Calculated properties

compound; case; method; remark; fragmentation energy into adsorbed clusters of 3 and 3 atoms [eV]
6-atom Pd cluster on the unpassivated (001) surface of β-Mo2N-type tetragonal W2N; most stable structure located, not reacted with the substrate; RPBE; "the same calculation in r2SCAN+rVV10 missed its lab check; rests on an intact structure that is metastable against reacting with the surface; the surface is metastable, as it has a lower form; the flat form isn't level"; 0.44
a 6-atom Ru cluster on α-cristobalite SiO2(101) with 4.9 NH2 per nm²; lowest form found, unreacted with the surface; rev-vdW-DF2; "the same calculation in r2SCAN+rVV10 missed its lab check; may include a change of the surface itself; rests on an intact structure that is metastable against reacting with the surface; the surface is metastable, as it has a lower form"; 6.14
a 6-atom Ni cluster on bare β-Mo2N(001); lowest form found, unreacted with the surface; RPBE; "the same calculation in r2SCAN+rVV10 missed its lab check; rests on an intact structure that is metastable against reacting with the surface"; 0.05
rhodium cluster (n = 6) on a monolayer MoS2 support; most stable structure located, not reacted with the substrate; r2SCAN+rVV10; "this method missed its lab check; rests on an intact structure that is metastable against reacting with the surface"; 1.83
Mo_6/CoSi2(111) (bare, Si-Co-Si-terminated); most stable structure located, not reacted with the substrate; RPBE; "the same calculation in r2SCAN+rVV10 missed its lab check; a much lower form may have been missed; a larger cell may hold a lower, longer shape; rests on an intact structure that is metastable against reacting with the surface"; 1.99
a 6-atom Ni cluster on θ-TaN(0001), with a full layer of NH in the places of the next N; lowest form found, unreacted with the surface; DFT (PBEsol); "the same calculation in r2SCAN+rVV10 missed its lab check; a much lower form may have been missed; a larger cell may hold a lower, longer shape; rests on an intact structure that is metastable against reacting with the surface; the program warned about an electronic state; an idealized termination"; 1.02
a 6-atom Mo cluster on bare NiAl(110); lowest form found, unreacted with the surface; r2SCAN+rVV10; "this method missed its lab check; a larger cell may hold a lower, longer shape; rests on an intact structure that is metastable against reacting with the surface"; 2.08